Within transition-state theory on ωB97M(2)//PBE0-D3(BJ), the gas-phase reaction Si(NMe2)3(NiPr2) → Si(NHiPr)(NMe2)3 + propene (remark: not checked against measurements) is found to have a log10[k∞(200 °C)/s⁻¹] of -19.5, a log10[k∞(300 °C)/s⁻¹] of -13.8 and a log10[k∞(400 °C)/s⁻¹] of -9.8.
the gas-phase reaction Ca(OEt)2 → CaH(OEt) + MeCHO was studied in transition-state theory on PBE0-D3(BJ) (remark: not checked against measurements; the saddle lies below the separated products), where its log10[k∞(200 °C)/s⁻¹] equals -6.5, its log10[k∞(300 °C)/s⁻¹] equals -2.0 and its log10[k∞(400 °C)/s⁻¹] equals 1.1.
Within transition-state theory on CCSD(T)//PBE0-D3(BJ), the gas-phase reaction BiH2(NMe2) → BiH3 + MeN=CH2 (remark: not checked against measurements) is found to have a log10[k∞(200 °C)/s⁻¹] of -16.4, a log10[k∞(300 °C)/s⁻¹] of -11.2 and a log10[k∞(400 °C)/s⁻¹] of -7.5.
Within transition-state theory on r2SCAN-D4//PBE0-D3(BJ), the gas-phase reaction Ge(OtBu)4 → Ge(OH)(OtBu)3 + Me2C=CH2 (remark: not checked against measurements) is found to have a log10[k∞(200 °C)/s⁻¹] of -8.4, a log10[k∞(300 °C)/s⁻¹] of -4.4 and a log10[k∞(400 °C)/s⁻¹] of -1.6.
Within transition-state theory on CCSD(T)//PBE0-D3(BJ), the gas-phase reaction AlH2(OEt) → AlH3 + MeCHO (remark: not checked against measurements; the saddle lies below the separated products) is found to have a log10[k∞(200 °C)/s⁻¹] of -4.8, a log10[k∞(300 °C)/s⁻¹] of -1.3 and a log10[k∞(400 °C)/s⁻¹] of 0.9.
the gas-phase reaction SiCl3(NHEt) → SiHCl3 + HN=CHMe was studied in transition-state theory on ωB97M-V//PBE0-D3(BJ) (remark: not checked against measurements), where its log10[k∞(200 °C)/s⁻¹] equals -20.4, its log10[k∞(300 °C)/s⁻¹] equals -14.6 and its log10[k∞(400 °C)/s⁻¹] equals -10.5.
Within transition-state theory on r2SCAN-D4//PBE0-D3(BJ), the gas-phase reaction ZnH(NHtBu) → Zn + tBuNH2 (remark: not checked against measurements) is found to have a log10[k∞(200 °C)/s⁻¹] of -13.4, a log10[k∞(300 °C)/s⁻¹] of -8.7 and a log10[k∞(400 °C)/s⁻¹] of -5.4.
the gas-phase reaction Sc(iPr)3 → ScH(iPr)2 + propene was studied in transition-state theory on ωB97M-V//PBE0-D3(BJ) (remark: not checked against measurements; the saddle lies below the separated products), where its log10[k∞(200 °C)/s⁻¹] equals 4.8, its log10[k∞(300 °C)/s⁻¹] equals 6.2 and its log10[k∞(400 °C)/s⁻¹] equals 7.2.
Within transition-state theory on ωB97M(2)//PBE0-D3(BJ), the gas-phase reaction SiCl3(NHiPr) → SiCl3(NH2) + propene (remark: not checked against measurements) is found to have a log10[k∞(200 °C)/s⁻¹] of -20.0, a log10[k∞(300 °C)/s⁻¹] of -14.1 and a log10[k∞(400 °C)/s⁻¹] of -9.9.
the gas-phase reaction PbH4 → PbH2 + H2 was studied in transition-state theory on ωB97M(2)//PBE0-D3(BJ) (remark: not checked against measurements), where its log10[k∞(200 °C)/s⁻¹] equals -5.3, its log10[k∞(300 °C)/s⁻¹] equals -1.9 and its log10[k∞(400 °C)/s⁻¹] equals 0.6.
Within transition-state theory on r2SCAN-D4//PBE0-D3(BJ), the gas-phase reaction Si(OMe)3(OEt) → Si(OH)(OMe)3 + C2H4 (remark: not checked against measurements) is found to have a log10[k∞(200 °C)/s⁻¹] of -13.7, a log10[k∞(300 °C)/s⁻¹] of -8.9 and a log10[k∞(400 °C)/s⁻¹] of -5.5.
the gas-phase reaction Mo(NEt2)4 → MoH(NEt2)3 + EtN=CHMe was studied in transition-state theory on PBE0-D3(BJ) (remark: not checked against measurements; the saddle lies below the separated products; a ground state's spin is unsure; the products need a change of spin), where its log10[k∞(200 °C)/s⁻¹] equals 0.2, its log10[k∞(300 °C)/s⁻¹] equals 2.6 and its log10[k∞(400 °C)/s⁻¹] equals 4.2.
Within transition-state theory on CCSD(T)//PBE0-D3(BJ), the gas-phase reaction InH2(OEt) → InH3 + MeCHO (remark: not checked against measurements) is found to have a log10[k∞(200 °C)/s⁻¹] of 0.4, a log10[k∞(300 °C)/s⁻¹] of 2.6 and a log10[k∞(400 °C)/s⁻¹] of 4.2.
Within transition-state theory on ωB97M-V//PBE0-D3(BJ), the gas-phase reaction BH2(OEt) → BH3 + MeCHO (remark: not checked against measurements; the saddle lies below the separated products) is found to have a log10[k∞(200 °C)/s⁻¹] of -9.1, a log10[k∞(300 °C)/s⁻¹] of -5.2 and a log10[k∞(400 °C)/s⁻¹] of -2.4.
the gas-phase reaction PH2(NCO) → PH + HNCO was studied in transition-state theory on ωB97M(2)//PBE0-D3(BJ) (remark: not checked against measurements; the products need a change of spin), where its log10[k∞(200 °C)/s⁻¹] equals -16.6, its log10[k∞(300 °C)/s⁻¹] equals -11.3 and its log10[k∞(400 °C)/s⁻¹] equals -7.5.
the gas-phase reaction Sn(iPr)(NMe2)3 → SnH(iPr)(NMe2)2 + MeN=CH2 was studied in transition-state theory on PBE0-D3(BJ) (remark: not checked against measurements), where its log10[k∞(200 °C)/s⁻¹] equals -12.5, its log10[k∞(300 °C)/s⁻¹] equals -7.9 and its log10[k∞(400 °C)/s⁻¹] equals -4.7.